[harmonic transition-state theory on RPBE//rev-vdW-DF2] SiCl3CH3* dissociation to CH3* + SiCl3* on NiSi2(111)-Si: log₁₀(k_−1/s⁻¹), reverse step, per site with θ = 1 for each reacting adsorbate, T = 300 °C = -5.0, reactive sticking coefficient at 300 °C (log10) = -19.6
[r²SCAN] P at the Σ7 symmetric tilt GB with (321) boundary plane and [-111] rotation axis in fcc Ir, most stable interstitial site, one solute atom per 0.83 nm² (remark: this method missed its lab check): segregation energy relative to a substitutional site in bulk Ir (negative = favorable segregation) = -1.91 eV
[ωB97M-V//ωB97X-D3(BJ)] gas-phase dissociation RhCp2⁻ → RhCp + Cp⁻ (remark: not checked against measurements): fragmentation energy at 0 K = 2.26 eV
[transition-state theory on ωB97M(2)//PBE0-D3(BJ)] gas-phase reaction W(OiPr)6 + H2O → W(OH)(OiPr)5 + iPrOH (remark: not checked against measurements; the barrier from the reactants' complex may be much higher): log10(k_obs/s⁻¹) under pseudo-first-order conditions, 100 Pa co-reactant, 200 °C = -8.3, log10(k_obs/s⁻¹) under pseudo-first-order conditions, 100 Pa co-reactant, 300 °C = -6.5, log10(k_obs/s⁻¹) under pseudo-first-order conditions, 100 Pa co-reactant, 400 °C = -5.2
[HSE06 (partly with r²SCAN force constants) + T-matrix and Boltzmann transport] zincblende InP (No. 216), Se_P center, charge +1, no free-carrier scattering, 1e20 defects/cm³ (remark: the same calculation in r2SCAN missed its lab check on dopants that give free carriers): mean phonon-defect scattering rate at 0.5 THz (mass perturbation only) = 0.0081 ns⁻¹, mean phonon-defect scattering rate at 1 THz (mass perturbation only) = 0.18 ns⁻¹, mean phonon-defect scattering rate at 1.5 THz (mass perturbation only) = 1.9 ns⁻¹, mean phonon-defect scattering rate at 2 THz (mass perturbation only) = 7.3 ns⁻¹, mean phonon-defect scattering rate at 3 THz (mass perturbation only) = 3.1 ns⁻¹
[ωB97M-V/C-PCM//B3LYP-D4] HF2⁻-mediated Si–Ge bond scission in the SiGe model cluster Si(GeH3)2(OH)-GeH3 in water, 3 further explicit waters, etchant at 1 mol/L, associative path (remark: this method missed its lab check; ωB97M-V's barriers for Ge and SiGe are far above those from measured etch rates): free energy of activation ΔG_act (25 °C, max. rise from reactants or any prior minimum) = 63.6 kJ/mol, base-10 logarithm of the per-bond Eyring rate in s⁻¹ at 25 °C and an etchant concentration of 1 mol L⁻¹ = 1.6
[HSE] alpha-quartz SiO2 (P3221), interstitial F next to interstitial F, charge -1, spin 1/2, about C1 symmetry, nucleus: F with 1 Si at 1.66 Å, part of the defect, 3.49 Å from the atom with the most spin (remark: this charge is never the stable one; HSE06, which gave the structure, may spread the hole too far; in a test radical the isotropic part was over 25% off the all-electron value): isotropic ¹⁹F hyperfine coupling constant = 1.49 MHz, ¹⁹F dipolar hyperfine coupling T (A∥ = A_iso + 2T) = 20.2 MHz
[GGA-PBEsol] RuSi (Pm-3m), randomly placed Ru vacancies, 2.8 per 100 lattice sites, or 6% of the Ru sites: electronic density of states at the Fermi energy, N(EF) = 0.20 states/(eV atom)
[HSE06 on HSE06+D3(BJ) geometries] a-HfO2/1L-MoS2 heterostructure, Hf atom (bonded to 6 O at 2.05 to 2.23 Å; 2.4 Å from the defect's centre; 5.5 Å into the amorphous HfO2 from the interface) at an O vacancy (charge +2; 6.1 Å into the amorphous HfO2 from the interface) in a stack (remark: one small model of the interface; includes a wider rearrangement of the stack): net charge on Hf from ground-state IAO population analysis = 1.60 e
[HSE] Ga vacancy near the interface of Al2O3 on GaN(0001), 1.6 Å into the GaN from interface 2, the N face, (000-1), of GaN against Al2O3, at a site bonded to 4 N (remark: one site in one model; the defect moves or rebonds away from this site; this method missed its lab check; includes rebonding): defect level above the GaN VBM for a change of charge from +3 to +2 with atoms frozen in the initial-state geometry = 2.17 eV, reorganisation energy released in charge state +2 after vertical charge transition from +3 = 1.13 eV, defect level above the GaN VBM for a change of charge from +2 to +3 with atoms frozen in the initial-state geometry = -0.09 eV, reorganisation energy released in charge state +3 after vertical charge transition from +2 = 1.13 eV, mass-weighted displacement ΔQ between charge states +3 and +2 = 4.1 amu^½ Å
[PBEsol on HSE06 geometries] beta-Si3N4 (P63/m), Al on Si's site, charge 0, spin 1/2, about Cs symmetry, nucleus: Si with 4 N at 1.72 to 1.77 Å, 1.77 Å from the atom with the most spin, mean of 2 alike: atomic spin population (Voronoi partitioning) = 0.002 electrons
[r²SCAN+rVV10] amorphous HfO2, reaction Hf-O + HBr → Hf-Br + H-O of one molecule with one Hf-O bond, at one 1.92 Å bond picked for a low transition state, with the attacked Hf bonded to 7 O, and the leaving O to 2 Hf at an angle of 113° to the bond (remark: this method missed its lab check on reaction energies; a learned potential made the glass; other bonds change too; the search is unsure in glasses with a metal; the molecule falls apart with no barrier; the attacked bond doesn't fully break): G(products) − G(reactants) at 25 °C with each gas at 1 bar = 0.40 eV, G(products) − G(reactants) at 400 °C with each gas at 1 bar = 1.01 eV, G(products) − G(reactants) at 900 °C with each gas at 1 bar = 1.79 eV